Computed values

formula, space group, case, theory, remark, result
Ru4CoNiAl6, Cmmm, +1% biaxial strain in the (001) plane, MACE-MPA-0 (machine-learned potential), -, E_strained − E_unstrained 2.793 meV atom⁻¹; half-trace of the in-plane stress tensor (compression negative) 3.392 GPa
ordered Mg0.5Zn0.5O, P-4m2, -0.5% biaxial strain parallel to (001), DFT-LDA, -, E_strained − E_unstrained 0.169 meV atom⁻¹; half-trace of the in-plane stress tensor (compression negative) -0.473 GPa
ordered In0.5Ga0.5AlO3, R3, -1.2% biaxial strain parallel to (0001), MACE-MPA-0 (machine-learned potential), -, E_strained − E_unstrained 4.097 meV atom⁻¹; half-trace of the in-plane stress tensor (compression negative) -5.600 GPa
HfSSe, P3m1, -1.5% biaxial strain in the (0001) plane, PBE+D3(BJ), -, E_strained − E_unstrained 5.822 meV atom⁻¹; half-trace of the in-plane stress tensor (compression negative) -2.460 GPa
NbTaSe5, Cm, uniaxially strained by +3% along [001], GGA-PBE, -, E_strained − E_unstrained 0.717 meV atom⁻¹; axial stress under uniaxial loading (tensile positive) 0.433 GPa
GeSiO4, P63, -1% biaxial strain in the (0001) plane, rigid-ion Morse (force field), doubtful, E_strained − E_unstrained 2.392 meV atom⁻¹; half-trace of the in-plane stress tensor (compression negative) -1.563 GPa
InS, C2/m, +3% biaxial strain in the (010) plane, DFT-LDA, -, E_strained − E_unstrained 12.76 meV atom⁻¹; half-trace of the in-plane stress tensor (compression negative) 2.953 GPa
Ti2PbSrO6, P4/mmm, +2.4% biaxial strain parallel to (001), GGA-PBE, -, E_strained − E_unstrained 13.37 meV atom⁻¹; half-trace of the in-plane stress tensor (compression negative) 6.925 GPa
SnTi2O6, C2, +0.5% biaxial strain in the (001) plane, GGA-PBEsol, -, E_strained − E_unstrained 0.072 meV atom⁻¹; half-trace of the in-plane stress tensor (compression negative) 0.098 GPa
magnesium aluminate spinel, Fd-3m, -0.5% biaxial strain parallel to (001), PET-OMat-S (machine-learned potential), -, E_strained − E_unstrained 0.408 meV atom⁻¹; half-trace of the in-plane stress tensor (compression negative) -1.344 GPa
PdNi7Ge7Si, Pm, "+1.6% biaxial strain in the (001) plane, other dimensions held", SevenNet-l3i5 (machine-learned potential), -, E_strained − E_unstrained 6.729 meV atom⁻¹; half-trace of the in-plane stress tensor (compression negative) 4.674 GPa
ordered Ca3Si0.5Ge0.5O, Imm2, "+2.4% strain along the [100] axis, no transverse cell relaxation", GGA-PBE, -, E_strained − E_unstrained 4.266 meV atom⁻¹; axial stress under uniaxial loading (tensile positive) 2.760 GPa